{"compound": "strontium cerium sulfide (Sr2CeS4)", "space_group": "Pbam", "method": "HSE06", "calculated least direct gap [eV]": 2.39}
{"compound": "AgGaSi2As2P2", "space_group": "P-4", "method": "HSE06", "calculated least direct gap [eV]": 1.39, "calculated band gap with spin-orbit coupling [eV]": 1.26}
{"compound": "Cu2ZnSiSe3S", "space_group": "Cm", "method": "HSE06", "calculated least direct gap [eV]": 1.78, "calculated band gap with spin-orbit coupling [eV]": 1.75, "density [g/cm³]": 4.92, "energy above competing phases [meV/atom]": 10}
{"compound": "YScSiO5", "space_group": "C2/c", "method": "HSE06", "calculated least direct gap [eV]": 6.59, "density [g/cm³]": 4.04, "energy above competing phases [meV/atom]": 3}
{"compound": "cadmium tantalum oxide (CdTa2O6)", "space_group": "R3", "method": "r2SCANh", "calculated least direct gap [eV]": 4.22, "calculated band gap with spin-orbit coupling [eV]": 4.14, "density [g/cm³]": 8.20, "energy above competing phases [meV/atom]": 55}
{"compound": "ordered NaIn0.75Al0.25Te2", "space_group": "Cc", "method": "r2SCAN+rVV10", "calculated least direct gap [eV]": 1.70}
{"compound": "CaTaNF4", "space_group": "C2/c", "method": "r2SCANh", "calculated least direct gap [eV]": 2.89, "density [g/cm³]": 4.93}
{"compound": "AlAsO4", "space_group": "Cmmm", "method": "HSE06", "calculated least direct gap [eV]": 3.58, "calculated band gap with spin-orbit coupling [eV]": 3.58}
{"compound": "Ag2Cd2GaAsSe6", "space_group": "Cm", "method": "r2SCAN", "calculated least direct gap [eV]": 1.73}
{"compound": "La2SnO2S2", "space_group": "R-3m", "method": "r2SCAN", "calculated least direct gap [eV]": 2.39}
{"compound": "PbBi4Mg2Ti3O15", "space_group": "R3c", "method": "HSE06", "calculated least direct gap [eV]": 4.13, "calculated band gap with spin-orbit coupling [eV]": 3.75, "density [g/cm³]": 7.77, "energy above competing phases [meV/atom]": 30}
{"compound": "barium titanium fluoride (BaTiF6)", "space_group": "R-3m", "method": "HSE06", "calculated least direct gap [eV]": 6.84}